Within r2SCAN+rVV10, monoclinic La₂YScSe₆ (space group P2₁/c, #14) is found to have a K/G of 2.17, a longitudinal wave speed c_L of 4.34 km s⁻¹, a transverse sound velocity of 2.32 km s⁻¹, a mean sound speed of 2.59 km s⁻¹, a Debye temperature θ_D of 257 K and a theoretical minimum κ_L of 0.56 W m⁻¹ K⁻¹.

Within r2SCAN, cubic Sr₂AlRhO₆ (space group Fm-3m, #225) is found to have a K/G of 1.72, a longitudinal wave speed c_L of 7.42 km s⁻¹, a transverse sound velocity of 4.24 km s⁻¹, a mean sound speed of 4.72 km s⁻¹, a Debye temperature θ_D of 625 K and a theoretical minimum κ_L of 1.8 W m⁻¹ K⁻¹.

Within r2SCAN+rVV10, rhombohedral Eu₃As₂S₈ (space group R-3c, #167) is found to have a K/G of 2.99, a longitudinal wave speed c_L of 3.29 km s⁻¹, a transverse sound velocity of 1.58 km s⁻¹, a mean sound speed of 1.78 km s⁻¹, a Debye temperature θ_D of 181 K and a theoretical minimum κ_L of 0.42 W m⁻¹ K⁻¹.

monoclinic PdV₃O₉ (space group C2/c, #15) was studied in r2SCAN, where its K/G equals 1.66, its longitudinal wave speed c_L equals 4.36 km s⁻¹, its transverse sound velocity equals 2.52 km s⁻¹, its mean sound speed equals 2.80 km s⁻¹, its Debye temperature θ_D equals 335 K and its theoretical minimum κ_L equals 0.85 W m⁻¹ K⁻¹.